DFT results

* Ir3Ni5Ge2Si6 (Pm, #6), (001)-plane biaxial strain: +2%, cell clamped out of plane: DFT-PBE D(E) averaged from about 0.4 eV below to about 0.4 eV above EF 0.324 states/eV per atom, strain-induced change in total energy 12.69 meV per atom, average in-plane stress (σxx + σyy)/2 (tensile > 0) 7.162 GPa
* ordered Hf0.625Zr0.375Si (C2, #5): DFT-PBE D(E) averaged from about 0.4 eV below to about 0.4 eV above EF 0.319 states/eV per atom
* CoTl3 intermetallic (P4_2/mnm, #136): DFT-PBEsol D(E) averaged from about 0.4 eV below to about 0.4 eV above EF 0.561 states/eV per atom, spin polarization around the Fermi energy -2.07 %, largest local magnetic moment (spin contribution) 0.886 μB
* ordered W0.25Mo0.75N (P6_3mc, #186), P = 7.5 GPa: DFT-PBEsol D(E) averaged from about 0.4 eV below to about 0.4 eV above EF 0.395 states/eV per atom
* NbMoSe2S2 (P-6m2, #187): GFN1-xTB (tight binding) (remark: doubtful: it relaxed to a cell whose proportions differ from the given one's by over 8%) D(E) averaged from about 0.4 eV below to about 0.4 eV above EF 0.551 states/eV per atom, energy per atom referenced to the P3m1-ordered phase with 40% unlike pairs -0.335 meV per atom
* LaBCO (Pmmm, #47): DFT-PBEsol D(E) averaged from about 0.4 eV below to about 0.4 eV above EF 0.455 states/eV per atom
* tantalum niobium nitride Ta2NbN3 (P-6m2, #187): LAK D(E) averaged from about 0.4 eV below to about 0.4 eV above EF 0.260 states/eV per atom
* InB7P8 (Pmm2, #25): DFT (LDA) D(E) averaged from about 0.4 eV below to about 0.4 eV above EF 0.079 states/eV per atom
* Rh2Sn intermetallic (Pnma, #62), uniaxial strain ∥ [010]: +1%: DFT-PBE D(E) averaged from about 0.4 eV below to about 0.4 eV above EF 0.790 states/eV per atom, strain-induced change in total energy 0.449 meV per atom, longitudinal stress in uniaxial tension (+) or compression (−) 1.056 GPa
* tungsten molybdenum rhenium sulfide W2MoReS8 (P-6m2, #187), +1.5% shear, axes [1-100] and [0001]: GFN1-xTB (tight binding) (remark: doubtful: it relaxed to a cell whose proportions differ from the given one's by over 8%) D(E) averaged from about 0.4 eV below to about 0.4 eV above EF 0.207 states/eV per atom, strain-induced change in total energy 0.104 meV per atom, τ 0.128 GPa
* MoRe3S4Te4 (R3m, #160): r2SCAN+SOC (remark: doubtful) D(E) averaged from about 0.4 eV below to about 0.4 eV above EF 0.244 states/eV per atom
* ruthenium cobalt nickel silicide RuCo2NiSi8 (Cm, #8), P = 4 GPa: r2SCAN+rVV10 D(E) averaged from about 0.4 eV below to about 0.4 eV above EF 0.315 states/eV per atom